DFT results

CF4/Ir(100) was studied in rev-vdW-DF2, where its longest intra-adsorbate F-C bond length equals 1.34 Å.